* Ba2Zn2SnAs4 [C2/m]: r2SCAN+rVV10 nearest-neighbour bond length d(Zn–As) 2.52 Å, nearest-neighbour bond length d(Sn–As) 3.04 Å, nearest-neighbour bond length d(Ba–As) 3.30 Å
* NaCl-type samarium bismuthide: r2SCAN+rVV10 interband imaginary permittivity ε″ at 3 eV 13, interband imaginary permittivity ε″ at 5 eV 9.0